First-principles data

MACE-MPA-0 (machine-learned potential) gives Na₂Pt (P6₃/mmc) (+1.5% biaxial strain in the (10-10) plane) a lowest optical-branch frequency at the BZ center (negative for an imaginary mode) of -31.61 cm-1.
vdW-DF gives SnHgSeTe (Pm) (-1.6% biaxial strain in the (100) plane) a calculated band gap of 0.0 eV.